Computed values

r2SCAN+D3(BJ)+SOC gives the (100) Zr4NbN4 surface (#87) (14.1 Å thick) a near-Fermi-level density of states (DOS, window half-width ≈ 0.2 eV) of 0.384 states/eV per atom.